Computed values

Task: estimate the LAK on r²SCAN geometries result for an In atom (bonded to 6 O; 3.01 Å from the defect) at interstitial H (charge +1; as a hydroxyl; nearest metals In at 2.7 Å, In at 2.8 Å, In at 2.8 Å, In at 3.0 Å and In at 3.0 Å) in amorphous In-Ga mixed oxide with a molar In-to-Ga ratio of 3:1 (remark: such values missed their lab check, which had only other elements; a learned potential made the glass; includes a lasting rearrangement of the glass).
Answer: ¹¹⁵In quadrupole coupling C_Q (eQV_zz/h) -170 MHz

Q: What does r2SCAN give for the coincidence interface of Ir(111) with N-terminated WC-type TaN(0001) (domain-matched at 16:13 surface unit cells, 13.9° twist, TaN carrying strains of 2.7% and 2.7%) (remark: this method missed its lab check; an idealized interface; its electronic or magnetic state is unsure; the parted face is only metastable)?
A: The work of adhesion per unit area is 2.29 J m⁻².

Q: What does r²SCAN on r²SCAN+rVV10 geometries give for the adsorbed product of the step SiHMe3 → SiMe3* + H* on clean Mo(110) surface (coverage 0.89 × 10¹⁴ cm⁻²) (remark: the product may have lower forms)?
A: The post-adsorption work function φ is 3.98 eV.

Task: estimate the rev-vdW-DF2//r²SCAN+rVV10 result for the reaction HfCp(NMe2)3 → C11H22HfN3* + H* (by C-H scission; HfCp(NMe2)3 = (cyclopentadienyl)tris(dimethylamido)hafnium) at a full inhibitor layer of ethanethiol (bound by EtSH → C2H5S* + ½ H2; 6.3 per nm²), less one molecule per cell, on clean Ru(0001) surface (A = 1.57 nm² per cell) (remark: not checked against measurements; other bonds change too; the inhibitors move aside, over an unknown barrier).
Answer: E(adsorbed products) − E(separated reactants) 0.85 eV

Task: estimate the RPBE//rev-vdW-DF2 result for H₂O(ads) on NiSi(111) with Ni/Si termination (remark: the same calculation in rev-vdW-DF2 missed its lab check).
Answer: energy of adsorption (negative = exothermic) -0.21 eV

Task: estimate the LDA result for Sc-doped monoclinic ZrO₂ (P21/c) with Sc on 6.25% of cation sites and charge-compensating vacancies on 1.56% of O sites (in-plane lattice fixed to the polar phase's (001) plane at -3% biaxial strain, most stable orientation of this phase, one Zr₃₀Sc₂O₆₃ special quasirandom structure) (remark: not checked against measurements).
Answer: shortest pseudocubic lattice parameter 4.865 Å, intermediate pseudocubic lattice constant 5.045 Å and longest pseudocubic lattice parameter 5.371 Å

Task: estimate the optB86b-vdW on r²SCAN geometries result for copper incorporated on the zirconium sublattice in ZrC in Fm-3m (rich conditions defined by equilibrium with the elemental solids or by vacancy formation energies falling to zero, other intermetallic or compound phases disregarded) (remark: not checked against measurements).
Answer: E_sol(Cu), Zr-rich, μ_Cu = E_bulk(Cu) 6.27 eV and E_sol(Cu), C-rich, μ_Cu = E_bulk(Cu) 5.08 eV

Task: estimate the r²SCAN+rVV10 result for AlCl₃ on TiN(111) capped by 1 ML O in the N lattice sites of the next layer (molecular adsorption, coverage 1.08 nm⁻²) (remark: an idealized termination; a bond of the surface opens).
Answer: surface distortion energy 2.07 eV, adsorbate contribution to the deformation energy 1.52 eV, ΔE_int of the deformed adsorbate and slab -5.14 eV, E_c^nl contribution to E_ads -0.32 eV, ΔZPE_ads 0.03 eV and top harmonic vibrational wavenumber of the adsorbate 680 1/cm

Q: What does r2SCAN give for an In atom (bonded to 6 O; to 5 O without the defect; 2.85 Å from the defect) at interstitial H (charge +1; as a hydroxyl; nearest metals In at 2.8 Å, In at 2.8 Å, Ga at 2.8 Å, In at 2.9 Å and Ga at 2.9 Å) in low-density amorphous structure of InGaZnO₄ at 4.75 grams per cubic centimetre (remark: such values missed their lab check, which had only other elements; a learned potential made the glass)?
A: The ¹¹⁵In quadrupole coupling C_Q (eQV_zz/h) is 258 MHz and the asymmetry η_Q of the quadrupole coupling tensor is 0.31.

Task: estimate the B2GP-PLYP-D3(BJ)//ωB97X-D3(BJ) result for the gas-phase dissociation CoHF → CoF + H (remark: not checked against measurements; a ground state's spin is unsure).
Answer: bond cleavage energy at 0 K 3.08 eV

Q: What does RPBE ΔSCF on r²SCAN+rVV10 geometries give for a Cl atom (in ClMoO2; bonded to Mo) of the adsorbed product of the step MoO2Cl2 → MoO2Cl* + Cl* on clean Pt(111) surface (coverage 0.94 × 10¹⁴ cm⁻²) (remark: not checked against measurements; the program warned about the relaxation's electronic state; the product may have lower forms)?
A: The Cl 2p3/2 binding energy shift relative to Cl bonded to Mo in gas-phase MoO₂Cl₂ (work function of the adsorbate-free surface added) is -2.62 eV.

Q: What does HSE06 give for a tantalum interstitial defect in h-BN (remark: a lower state may be missing; spin-orbit coupling matters here, and is left out; less sure for a partly filled d or f shell; the host's gap may be too narrow; this method missed its lab check)?
A: The (+2/+1) level relative to the valence band maximum is 1.99 eV, the (+2/+1) level's depth below the conduction band minimum is 3.52 eV, the (+1/0) level relative to the valence band maximum is 2.99 eV, the (+1/0) level's depth below the conduction band minimum is 2.53 eV, the (0/−1) level relative to the valence band maximum is 4.66 eV and the (0/−1) level's depth below the conduction band minimum is 0.85 eV.